Simulation summary

Q: What does r²SCAN give for an O atom (bonded to 1 In, 1 Ga and 1 Zn; 3.47 Å from the defect) at interstitial H (charge +1; as a hydroxyl; nearest metals Ga at 2.3 Å, Zn at 2.5 Å, Zn at 2.6 Å, Ga at 2.6 Å and Zn at 2.8 Å) in amorphous InGaZnO4 quenched at 270 K/ps (remark: such values missed their lab check; a learned potential made the glass; includes a lasting rearrangement of the glass)?
A: The ¹⁷O quadrupolar coupling constant C_Q is 4.34 MHz and the quadrupolar asymmetry parameter ηQ is 0.52.